First-principles data

Q: What does PBEsol give for Sr2Ga2Al2Te5S3 (space group P1)?
A: The bulk modulus is 28 GPa.

Q: What does PET-OMAD-S (machine-learned potential) give for the Pd-Cu-Au compound Pd8CuAu (space group Cmmm)?
A: The bulk modulus is 191 GPa.

Q: What does PBEsol give for chalcopyrite LiInS2 (space group I-42d)?
A: The bulk modulus is 39 GPa.

Task: estimate the PBEsol result for Al2CS (space group P-4m2).
Answer: bulk modulus 118 GPa